Calculated properties

When BeCdSi2As4 (I-4) is calculated with the study of doping limits (r2SCAN, against HSE06's band edges), the depth of the n-type pinning level below the bottom of the conduction band is 0.523 eV and the E_pin(p-type) − E_VBM is 0.10 eV.
When the lithium barium phosphide LiBaP (P6_3/mmc, No. 194) is calculated with the study of doping limits (r2SCAN+rVV10, against HSE06's band edges), the depth of the n-type pinning level below the bottom of the conduction band is -0.24 eV, the E_pin(p-type) − E_VBM is -0.24 eV and the min(n-type doping limit below CBM, p-type doping limit above VBM) is -0.24 eV.
We ran the study of doping limits (r2SCAN+rVV10, against HSE06's band edges) on the silver zirconium selenide Ag4ZrSe4 (I-42m, No. 121) and found that its depth of the n-type pinning level below the bottom of the conduction band is 0.68 eV and its E_pin(p-type) − E_VBM is 0.44 eV.
We ran the study of doping limits (r2SCAN, against HSE06's band edges) on chalcopyrite silver gallium ditelluride and found that its depth of the n-type pinning level below the bottom of the conduction band is 0.31 eV, its E_pin(p-type) − E_VBM is -0.31 eV and its min(n-type doping limit below CBM, p-type doping limit above VBM) is -0.31 eV.
When Cu2InAlSe4 (I-4) is calculated with the study of doping limits (r2SCAN+rVV10, against HSE06's band edges), the depth of the n-type pinning level below the bottom of the conduction band is 0.47 eV, the E_pin(p-type) − E_VBM is -0.16 eV and the min(n-type doping limit below CBM, p-type doping limit above VBM) is -0.16 eV.
When the zinc indium aluminum oxide ZnInAlO4 (Cmcm, No. 63) is calculated with the study of doping limits (r2SCAN, against HSE06's band edges), the depth of the n-type pinning level below the bottom of the conduction band is -0.22 eV and the E_pin(p-type) − E_VBM is 1.13 eV.
When the lead tin telluride PbSnTe2 (R-3m, No. 166) is calculated with the study of doping limits (r2SCAN+rVV10, against HSE06's band edges), the depth of the n-type pinning level below the bottom of the conduction band is 0.36 eV and the E_pin(p-type) − E_VBM is -0.48 eV.
We ran the study of doping limits (r2SCAN+rVV10, against HSE06's band edges) on ZnBeSi2N4 (I-4, No. 82) and found that its depth of the n-type pinning level below the bottom of the conduction band is 0.522 eV and its E_pin(p-type) − E_VBM is 1.90 eV.